Ge(111) with a single hydrogen atom chemisorbed on each first-layer germanium atom, etch step (*Ge)3GeH + H2O(g) + H2O(g) → (*Ge)2GeH(OH) + *GeH + H2O(g) (H2O breaking the Ge-Ge back bond, with a second H2O as the proton's relay), 1.25 nm² surface cell | rev-vdW-DF2//r2SCAN+rVV10 (remark: not checked against measurements) | ΔE_ads of the co-adsorbed reactant pair (negative if favorable): -0.48 eV | reaction energy ΔE_r (free reactants → free products): 0.91 eV | adsorbed product complex energy with respect to the isolated reactants: 0.67 eV | desorption energy of the gas-phase product: 0.24 eV
molybdenum (Mo) in Im-3m, Ti-O pair (Ti on Mo's site and interstitial O), 108-atom host supercell | r²SCAN | Ti–O distance in the lowest-energy configuration found: 1.87 Å
the gas-phase dissociative ionization e⁻ + ZrCp2Me → ZrCpMe⁺ + Cp + 2 e⁻ | B2GP-PLYP-D3(BJ)//ωB97X-D3(BJ) (remark: not checked against measurements) | thermochemical threshold at 0 K: 10.64 eV
the aqueous cleavage of the Si-N bond of Si(NH2)F2-NH2 (a cluster model of silicon nitride) by H3PO4, 3 further explicit waters, etchant at 1 mol/L, an alternative to the lowest path found, associative path | ωB97M-V/SMD//B3LYP-D4 (remark: this method missed its lab check; ωB97M-V's Si-N barriers are far below those from measured etch rates) | activation free energy at 25 °C (largest rise from the reactants or any earlier minimum): 54.6 kJ/mol
gas-phase dissociative ionization e⁻ + tBuOH → (CH3)2COH + CH3⁺ + 2 e⁻, parent molecule: tert-butanol | ωB97M-V//ωB97X-D3(BJ) | thermochemical threshold at 0 K: 13.35 eV
a-InGaZnO4, O atom (of a hydroxyl; neighbours Ga at 2.02 Å (which has 5 O), Zn at 2.02 Å (5 O), Ga at 2.08 Å (5 O); H at 0.970 Å; 0.97 Å from the defect) at interstitial H (charge +1; as a hydroxyl; nearest metals Ga at 2.4 Å, Ga at 2.7 Å, Zn at 2.7 Å, Ga at 2.8 Å and Ga at 3.2 Å) | LAK on r2SCAN geometries (remark: such values missed their lab check; a learned potential made the glass; includes a lasting rearrangement of the glass) | ¹⁷O NMR quadrupolar coupling parameter C_Q: -6.57 MHz | quadrupolar asymmetry parameter η_Q: 0.08
substitutional nitrogen impurity (N_O) in an amorphous oxide of In and Ga in the atomic ratio 1:2, O site with d(O–Ga) = 1.83 Å and d(O–In) = 2.06, 2.15 Å in the defect-free cell | HSE06 (relaxed in HSE06) (remark: a learned potential made the glass; not checked against measurements, and a related check on crystals missed; one site in one model) | effective correlation energy U_eff: -1.11 eV
low-k organosilicate glass (SiCOH) with a 2:3 CH3:Si ratio (Si27C18O45H54 supercell), reaction Si-CH3 + HCl → Si-Cl + CH4 of one molecule with one Si-CH3 bond, 1.84 Å bond selected for a low-energy activated complex, first shell of 3 O and 1 C for the attacked Si, 3 H and 1 Si for the leaving C, Si–C–neighbor angles 109°, 112°, 112° | r2SCAN on r2SCAN+rVV10 geometries (remark: the same calculation in r2SCAN+rVV10 missed its lab check on reaction energies; the glass is a bond-switching model) | ΔE_rxn (vs. free molecule + empty glass, by-product removed to the gas phase, negative = favourable): -1.12 eV
Ga,Ta-codoped polar orthorhombic Hf0.5Zr0.5O2 (Pca2₁) with 3.12% Ga and 3.12% Ta on the cation sites, unstressed, one Hf15Zr15GaTaO64 special quasi-random structure, single-domain, long axis labelled 1, positive 3 along the polarization relative to the fluorite parent phase | r2SCAN+rVV10 (remark: not checked against measurements) | piezoelectric tensor component d33: -2.3 pm/V | piezoelectric tensor component d31: -3.9 pm/V | piezoelectric tensor component d32: -2.4 pm/V | piezoelectric tensor component d15: -3.4 pm/V | piezoelectric tensor component d24: 7.9 pm/V | d33,f of a substrate-clamped film along the c axis: -4.14 pm/V
bare alpha-Al2O3 (0001), O atom (in C2H3O2; bonded to C; accepting an H bond from O) of reacted acetic acid (split into C2H3O2 (on Al) and H (on O)), 0.73 nm⁻² coverage | PBEsol ΔSCF on r2SCAN+rVV10 geometries (remark: not checked against measurements; other products may be lower) | O 1s BE shift (reference: O attached to C in AcOH vapor): -1.10 eV
SiCl2SiCl3* → SiCl3* + SiCl2* on Si-terminated C54-TiSi2(111) | harmonic transition-state theory on RPBE//rev-vdW-DF2 | lg(k_fwd/s⁻¹) at 200 °C: 6.2 | lg(k_fwd/s⁻¹) at 300 °C: 7.3 | lg(k_fwd/s⁻¹) at 400 °C: 8.1 | log10 of the reverse rate constant in s⁻¹ at 300 °C, per site at unit coverages: 5.4
aqueous [MnO3(OH)]⁻, tetrahedral, doublet | ωB97M-V/SMD//B3LYP-D4 with no outer waters | HOMO energy: -9.672 eV | LUMO level (possibly a diffuse orbital): -1.579 eV | gas-to-solution transfer energy (continuum solvent model): -260.6 kJ/mol | dipole moment about the center of mass: 2.39 D
cod adsorbed on Rh(211), cod: 1,5-cyclooctadiene | detailed balance with unit sticking on RPBE//rev-vdW-DF2 (remark: the same calculation in rev-vdW-DF2 missed its lab check on binding energies) | log10 of the thermal desorption rate constant k_des in s⁻¹ at 200 °C: 8.3 | log10 of the thermal desorption rate constant k_des in s⁻¹ at 300 °C: 10.1 | log10 of the thermal desorption rate constant k_des in s⁻¹ at 400 °C: 11.2
4H-silicon carbide in P6_3mc, vacancy-silicon pair (V_{C}–Si_{C}), 4H polytype, charge +2, C1 symmetry, local vibrational mode: the 2nd highest of 2, in a phonon gap | r²SCAN (remark: its lab check passed, but had no case like this) | harmonic vibrational frequency: 649 1/cm
w-Al0.67Sc0.33N:Gd with Gd at 12.5% of cation sites, unstressed single-domain crystal, disorder represented by a single Al26Sc16Gd6N48 quasirandom cell | r2SCAN+rVV10 | electronic (clamped-ion) part of the piezoelectric coefficient e33: -0.52 C m⁻² | internal-strain term of e33: 3.13 C m⁻² | C33 (clamped-ion): 341 GPa
amorphous GaZnO_x (Ga/Zn = 1/5), Ga atom (neighbours O at 1.78, 1.89, 1.89 and 1.90 Å; nearest metal Zn at 2.79 Å; 4.5 Å from the defect) at an O vacancy holding one H (charge 0; as H on metal; the missing O was bonded to 5 Zn; nearest metals Zn at 2.0 Å, Zn at 2.2 Å, Zn at 2.2 Å, Zn at 2.4 Å and Zn at 2.4 Å) | HSE06 on r2SCAN geometries (remark: not checked against measurements; a learned potential made the glass; it may ionize in a larger cell; this method's Ga and In couplings were 30 to 70% too small in two measured radicals; the isotropic part lacks core polarization; this form is never the stable one in HSE06) | isotropic hyperfine coupling a_iso of gallium-69: 141 MHz | ⁶⁹Ga principal hyperfine coupling (smallest in magnitude): 137 MHz | intermediate-magnitude principal component of the gallium-69 hyperfine interaction: 137 MHz | ⁶⁹Ga hyperfine tensor eigenvalue of greatest magnitude: 149 MHz
amorphous SiO2 with 4.1×10¹⁴ OH/cm², reaction O-[C3H9Si]* + RuCp2 → O-Ru(C5H5)* + [C3H9Si]C5H5 (RuCp2 = bis(cyclopentadienyl)ruthenium) at a full inhibitor layer of (dimethylamino)trimethylsilane (bound by SiMe3(NMe2) + H* → SiC3H9* + C2H7N; 2.8 per nm²), less one molecule per cell,, 1.45 nm² supercell | r2SCAN+rVV10 (remark: not checked against measurements; one patch of a glass that a learned potential made; the slab has a lower form) | reaction energy to the adsorbed products, relative to the separated reactants: 2.09 eV | net reaction energy with reactants and products at infinite separation: 3.17 eV
SiMe3Cl adsorbed on bare anatase TiO2(101), coverage 0.86 × 10¹⁴ cm⁻², molecular state | ωB97M-V//r2SCAN+rVV10 (remark: not checked against measurements; at best metastable, as a reacted form is lower in r2SCAN+rVV10) | E_ad (negative values indicate attraction to the surface): -0.80 eV
tetragonal (P42/nmc) ZrO2 doped with 6.25 at.% Ge (cation basis), no applied stress, one SQS realization with cell contents Zr30Ge2O64 | HSE06 (remark: not checked against measurements) | average high-frequency dielectric constant ε_∞: 4.67
Ru(cyclo[CH2CHCHCHCHCH])(C6H6) surface species on (10-15)-oriented ruthenium | rev-vdW-DF2 | d_min(Ru_ads-Ru_surf): 2.53 Å | nearest-neighbour C_ads–Ru_surf distance: 2.17 Å | longest C–C bond in the adsorbed species: 1.54 Å | largest Ru-C bond length inside the adsorbate: 2.44 Å | Ru-H bond length of the adsorbed species: 1.95 Å | C-H bond length of the adsorbed species: 1.15 Å
gas-phase ion-pair formation e⁻ + AlBr3(OMe2) → AlBr3⁻ + Me2O⁺ + e⁻ | B2GP-PLYP-D3(BJ)//ωB97X-D3(BJ) (remark: not checked against measurements) | thermochemical threshold at 0 K: 9.70 eV
CN at an tellurium site in freestanding monolayer 2H-MoTe2 | r2SCAN+rVV10 + SOC (remark: such values missed their lab check) | E(-/2-) - E_VBM: 1.58 eV | E_CBM - E(-/2-): -0.54 eV | absolute (-1/-2) transition level (vacuum level = 0): -3.37 eV
isolated system of one neutral manganese atom and one neutral iron atom, lowest electronic state found, interaction energy divided by the bare nuclear Coulomb repulsion | scalar-relativistic r2SCAN (remark: not checked against measurements) | screening function of the repulsive pair potential at 0.2 Å: 0.252 | screening function of the repulsive pair potential at 0.25 Å: 0.191 | screening function of the repulsive pair potential at 0.3 Å: 0.147 | screening function of the repulsive pair potential at 0.35 Å: 0.116 | screening function of the repulsive pair potential at 0.4 Å: 0.0940 | screening function of the repulsive pair potential at 0.45 Å: 0.0754
gaseous methane (CH4), C atom (bonded to 4 H), molecule in vacuo | r2SCAN+rVV10 | carbon–hydrogen bond length: 1.09 Å